Simulation summary

Within DFT-LDA, SrHg5Bi4 (P-3m1) is found to have an electronic density of states near the Fermi level (within about 0.2 eV) of 0.391 states/eV per atom.
Within DFT (r2SCAN), Ba2SrMoO6 (Fm-3m) is found to have a bulk modulus B of 115 GPa.
Within HSE06+D3(BJ), Al2TeSe (P-3m1) is found to have a calculated VBM–CBM gap of 1.61 eV.
C<sub>5</sub>H<sub>5</sub>ClIN (P2<sub>1</sub>/m, no. 11) (-0.75% uniaxial strain along [001]) was studied in evGW0@PBEsol, where its calculated VBM–CBM gap equals 4.83 eV.
Sn<sub>2</sub>TiS<sub>4</sub>Se<sub>2</sub> (C2/m, no. 12) was studied in r2SCAN+rVV10, where its ρ equals 4.566 g/cm^3, its mean distance to the closest neighbouring atom equals 2.537 Å, its a-axis lattice constant equals 19.01 Å, its lattice parameter b equals 3.635 Å, its c lattice constant equals 6.018 Å and its conventional-cell β equals 91.49 deg.
Within AM05, AuMgCaSi<sub>2</sub> (I-4m2, no. 119) (on the lattice of SrMgAuSi2) is found to have an electronic density of states near the Fermi level (within about 0.2 eV) of 0.220 states/eV per atom.
Within DFT (PBEsol), β-MoGe2 (I4/mmm) (-1.2% biaxial strain in the (100) plane) is found to have an electronic density of states near the Fermi level (within about 0.2 eV) of 0.213 states/eV per atom, an average band velocity magnitude at E<sub>F</sub> of 4.050 10⁵ m/s, a strain-induced change in total energy of 5.512 meV/atom and a mean in-plane stress σ<sub>∥</sub> (positive = tensile) of -4.837 GPa.
Pd<sub>5</sub>MnAs (P4/mmm, no. 123) (-3% biaxial strain in the (001) plane, other dimensions held) was studied in DFT (r2SCAN) (remark: not the ground state), where its total magnetic moment per atom equals 0.00 μ_B/atom.
NbCrN<sub>2</sub> (Cm, no. 8) was studied in vdW-DF-cx, where its calculated VBM–CBM gap equals 0.00 eV.
Within WC, VTiMnSe<sub>4</sub> (Cm, no. 8) (spins parallel) is found to have a total magnetic moment per atom of 0.53 μ_B/atom.
Within DFT (r2SCAN), VNb<sub>2</sub>N<sub>3</sub> (R32, no. 155) (+0.8% uniaxial strain along [1-100]) is found to have a calculated VBM–CBM gap of 0.00 eV.
Sb<sub>4</sub>S<sub>2</sub>Se<sub>3</sub>Te (Pm, no. 6) (on the lattice of In4S2Se3Te) was studied in mTASK, where its strong optical absorption onset E<sub>onset</sub> at 10 μm⁻¹ equals 1.581 eV, its optical reflectance for 589 nm light equals 53.05 %, its refractive index at 589 nm equals 5.581, its imaginary part of the refractive index at 589 nm equals 2.058, its refractive index at 193 nm equals 0.770 and its imaginary part of the refractive index at 193 nm equals 1.702.